{"formula": "stack of α-In2Se3 (fourfold side up), α-In2Se3 (fourfold side down) and α-In2Se3 (fourfold side down) (bottom to top) in AcBbA BaAcB AbBcA stacking", "case": "sites lettered from the bottom, anions in capitals", "xc": "rev-vdW-DF2 with spin-orbit coupling", "remark": "not checked against measurements; rough, as the gap is nearly or fully closed; a negative gap means that bands overlap", "calculated electronic band gap [eV]": 0.0}
{"formula": "anatase (TiO2)", "case": "complex formed by a H interstitial defect and Al on the Ti site, charge 0, C1 symmetry, atom: the defect's H, with 1 O as neighbours", "xc": "DFT (r2SCAN)", "d(H···O) to the closest acceptor that O–H points towards [Å]": 2.08, "D···A distance (O–H···O, nearest acceptor faced by the bond) [Å]": 2.57, "donor–hydrogen–acceptor angle for O–H and the nearest acceptor it faces (O) [degrees]": 109}
{"formula": "180° DW on (010) in o-ZrO2 (Pca21)", "case": "with the tetragonal pattern reversed and the polar layers in register, which is locally Pbca", "xc": "HSE06 on r2SCAN+rVV10 geometries", "remark": "not checked against measurements", "areal energy density of the domain wall [mJ/m²]": -0.8, "DW motion barrier, whole wall one step, O crossing the cation plane [mJ/m²]": 223.2}
{"formula": "orthorhombic Ru2Si", "sg": "Pnma", "xc": "TASK", "remark": "not checked against measurements", "ballistic-limit conductance per cross-sectional area, current crossing the (111) plane [×10¹⁵ S/m²]": 0.641, "ballistic conductance per area, mean over all planes [×10¹⁵ S/m²]": 0.611}
{"formula": "In2O3 in the amorphous state", "case": "In atom (bonded to 5 O at 2.06 to 2.22 Å) (the higher in coupling of 2 such), defect-free, quenched sample 3", "xc": "r2SCAN with semicore states", "remark": "such values missed their lab check, which had only other elements; a learned potential made the glass", "¹¹⁵In nuclear quadrupole coupling constant (C_Q) [MHz]": 363}
{"formula": "single Cu adatom on Ta(110) with Mg in a quarter of its top layer", "xc": "r2SCAN+rVV10", "remark": "this method missed its lab check on metal adatoms; the added element's arrangement is assumed", "ΔE_ads from the free atom (negative = exothermic) [eV]": -4.059}
{"formula": "(02-21) twin boundary in corundum Al2O3", "xc": "hybrid DFT (HSE06)", "remark": "not checked against measurements", "W_sep (work of separation) [J/m2]": 2.69}
{"formula": "bare Ru(0001) surface", "case": "reaction CoCp2 → C10H9Co* + H* (by C-H scission; CoCp2 = bis(cyclopentadienyl)cobalt), 1.01 nm² cell, gas at 10 Pa", "xc": "transition-state theory on r2SCAN+rVV10", "remark": "this method missed its lab check on sticking probabilities", "activation energy for reaction out of the adsorbed state from the Arrhenius equation at 250 °C [eV]": 0.22, "log10(ν / s⁻¹) of the reaction out of the adsorbed state at 250 °C": 12.2, "log10 of the first-order rate constant for reaction of the adsorbed species, in s⁻¹, at 250 °C": 10.0, "log10 of the back-reaction rate constant in s⁻¹ at 250 °C": 5.2, "log10 of the reaction probability per surface collision at 250 °C": 0.0}
{"formula": "the aqueous cleavage of the Si-O bond of Si(OH)2F-OSiH3 (a cluster model of SiO2) by HF2⁻", "case": "3 further explicit waters, etchant at 1 mol/L, associative path", "xc": "ωB97M-V/SMD//B3LYP-D4", "remark": "this method missed its lab check; the change with temperature is unreliable", "overall free-energy barrier ΔG‡ (80 °C, largest climb from the reactants or any earlier minimum) [kJ/mol]": 48.2, "log₁₀(k_TST/s⁻¹) per bond (80 °C, [etchant] = 1 M)": 5.7}
{"formula": "aqueous cleavage of the Si-O bond of C6H18O3Si3 (SMILES C[Si]1(C)O[Si](C)(C)[O:2][Si:1](C)(C)O1, between its mapped atoms) by OH⁻", "case": "3 further explicit waters, etchant at 1 mol/L, associative path", "xc": "PBE0-D3(BJ)/SMD//B3LYP-D4", "remark": "this method missed its lab check", "overall free-energy barrier ΔG‡ (25 °C, largest climb from the reactants or any earlier minimum) [kJ/mol]": 74.0, "log₁₀(k_TST/s⁻¹) per bond (25 °C, [etchant] = 1 M)": -0.2}
{"formula": "gas-phase reaction [Ag(Me-amd)]2 → 2 Ag(Me-amd)", "case": "Me-amd: N,N'-dimethylacetamidinato", "xc": "a collision-limit estimate on CCSD(T)//PBE0-D3(BJ)", "remark": "not checked against measurements", "common logarithm of an upper bound on the high-pressure-limit rate constant in s⁻¹ at 200 °C": -14.0, "common logarithm of an upper bound on the high-pressure-limit rate constant in s⁻¹ at 300 °C": -7.8, "common logarithm of an upper bound on the high-pressure-limit rate constant in s⁻¹ at 400 °C": -3.5}
{"formula": "gaseous Ta(NtBu)", "case": "name: (tert-butylimido)tantalum", "xc": "B2GP-PLYP-D3(BJ)//ωB97X-D3(BJ)", "remark": "not checked against measurements; spin-contaminated", "E(neutral) − E(anion) with both at the neutral equilibrium geometry [eV]": 0.11, "adiabatic electron affinity EA_ad [eV]": 0.22, "vertical electron detachment energy of the anion [eV]": 0.30}
{"formula": "gas-phase formation of Nb(NH2NH)Cl4 and HCl from NbCl5 and N2H4 by protonolysis", "xc": "ωB97X-D3(BJ)", "newly formed Nb–N bond distance in product 1 [Å]": 1.93, "MBO(Nb–N) for the new bond in the first product": 1.50, "q_Hirshfeld(Nb) in product 1 [e]": 0.73, "length of the newly formed H–Cl bond in the second product [Å]": 1.28, "H–Cl Mayer bond order in the second product (new bond)": 0.99}
{"formula": "gas-phase dissociative electron attachment e⁻ + Se(NEtMe)(OH) → Se(OH) + NEtMe⁻", "xc": "PBE0-D3(BJ)//ωB97X-D3(BJ)", "remark": "not checked against measurements", "thermodynamic threshold (T = 0 K) [eV]": 1.67}
{"formula": "gaseous tin tetrabromide (SnBr4)", "case": "Sn atom (bonded to 4 Br), isolated molecule", "xc": "RPBE ΔSCF on r2SCAN+rVV10 geometries", "core-level Sn 3d5/2 binding-energy shift (relative to Sn bonded to 4 C in gaseous SnMe4) [eV]": 3.05}
{"formula": "reaction Ti(CH3CH(CH3)O)2(NH2)* → Ti(CH3CH(CH3)O)2* + NH2* on N/Ti-terminated TiN(100)", "xc": "r2SCAN+rVV10//rev-vdW-DF2", "remark": "this method puts whole depositions too far uphill", "reaction energy at infinite separation of the adsorbed species [eV]": 1.09}